La3Pd3Ge (#44), (010) face, 4.3 Å film | DFT-PBEsol | work function: 3.18 eV
MgHfSb (P4/nmm), (001) surface, 7.3 Å film | HSE12 | work function: 3.95 eV
IrNi2 (#139), (001) face, 5.1 Å film | r2SCAN+rVV10 | work function: 4.95 eV
Zr5In (#65), (100) face, 4.4 Å film | DFT-r2SCAN | work function: 3.62 eV